First-principles data

4H-SiC, germanium-for-carbon substitution (GeC), polytype 4H, site C_h, defect charge q = 0, defect conc. 1E20/cm3, directional avg. / PBEsol (partly with r2SCAN force constants) + T-matrix and Boltzmann transport (remark: the same calculation in r2SCAN missed its lab check) / reduction of the lattice thermal conductivity at 300 K: 60 % / added thermal resistivity at 300 K: 3.5 m K/kW